First-principles data

1. DyFe4Al8 [I4/mmm], (100) surface, ending in DyAl4 over Al and, on the other side, ending in Al over Al and 4 Fe: DFT (r2SCAN) avg. surface energy γs 1.65 J m-2, directionally averaged mean tensile surface stress f 1.3 N/m
2. Ga3 N3 O1 Zn1 [P1, no. 1], manganese dopant on a zinc site (Mn_Zn), site 1a at 0.49 0.5 0.5: r²SCAN with HSE06 band edges unpaired-electron count n_unp at a net charge of +2 3, unpaired-electron count n_unp at a net charge of +1 4, unpaired-electron count n_unp at a net charge of 0 5
3. Sr3NiNb2O9 [P-3m1], (01-12) surface, ending in half a plane of O over SrNbO, from the bulk band edges: r²SCAN+U electron affinity χ 2.46 eV
4. beta-TeO3, carbon dopant on an oxygen site (C_O), in equilibrium with the phases into which the crystal would decompose: r²SCAN with HSE06 band edges (remark: further charges may be stable) formation energy (EF = Eg/2) 4.68 eV
5. GeTa2O6 [Cc], interstitial H: r²SCAN with HSE06 band edges transition level ε(+/-) measured from the VBM 2.59 eV, transition level ε(+/-) measured down from the CBM 0.71 eV
6. Ag1 Cu1 Hg1 S4 Si1 [I-4, no. 82], lanthanum dopant on a mercury site (La_Hg): r²SCAN with HSE06 band edges transition level ε(+/0) measured from the VBM 1.45 eV, transition level ε(+/0) measured down from the CBM 0.01 eV
7. BiZnO3 [R3], interstitial H: r²SCAN with HSE06 band edges (remark: further charges may be stable) transition level ε(+/-) measured from the VBM 0.98 eV, transition level ε(+/-) measured down from the CBM 0.49 eV
8. CdAl4As4Se [R3m], Cd vacancy: r²SCAN with HSE06 band edges (remark: further charges may be stable) zero-phonon line for electron capture in charge state -1 1.16 eV, reorganization energy for electron capture by the q = -1 defect 0.42 eV, average vibrational quantum for electron capture by a centre of charge -1 26 meV, lower limit of the Huang-Rhys parameter for electron capture at q = -1 16.4, classical electron capture barrier ΔEb (initial charge -1) 0.33 eV, vertical emission energy for radiative electron capture by the -1 state 0.74 eV
9. CuTi(PO4)2 [P21/m], (10-1) surface, ending in 2 O over O: DFT (r2SCAN) calculated band gap energy at the crystal face 1.45 eV
10. defect chalcopyrite ZnAl2Te4, zinc vacancy defect (Vac_Zn), in the growth that favours it most: r²SCAN+rVV10 with HSE06 band edges (remark: further charges may be stable) formation energy (EF = Eg/2) 0.38 eV
11. ZnIn2SnP4 [I-42m], Sb on Sn's site: r²SCAN with HSE06 band edges transition level ε(+/0) measured from the VBM 1.16 eV, transition level ε(+/0) measured down from the CBM 0.30 eV
12. F6 Ga1 In1 Mg1(2-1-14) slab [P312, no. 149], outermost layer F6 Ga1 In1 Mg1, subsurface F6 Ga1 In1 Mg1, from the bulk band edges: hybrid DFT (HSE06) ionization energy 7.09 eV